{"compound": "Fe8Ga", "space_group": "I4/mmm, #139", "method": "MACE-MPA-0 (machine-learned potential)", "formation energy [eV atom⁻¹]": -0.04}
{"compound": "NaIrS2(10-10)", "space_group": "P-3m1, #164", "system": "15.7 Å film", "method": "LDA", "specific surface energy [J/m^2]": 1.05}
{"compound": "Sc2IrAl", "space_group": "P4/mmm, #123", "method": "r2SCAN", "DOS within ~0.4 eV of EF [states/eV per atom]": 0.438}
{"compound": "CoCu2Al(010)", "space_group": "C2/m, #12", "system": "5.4 Å film", "method": "HSE06", "DOS within ~0.2 eV of EF [states/eV per atom]": 0.246, "highest spin magnetic moment among all atomic sites [μB]": 1.963}